First-principles data

formula & space group & case & theory & remark & result \\
\hline
NbH & I4/mmm & - & PBEsol & without LO-TO splitting & maximum zone-center phonon frequency (no LO-TO splitting) 1728 cm-1 \\
CsCl-type ZnAg & - & under uniaxial strain of +1% in the [111] direction, other dimensions fixed & PBE+D3 & - & density of electronic states g(E) within roughly 0.2 eV on either side of the Fermi level 0.251 states/eV per atom; average electron speed at the Fermi level 14.05 10⁵ m/s \\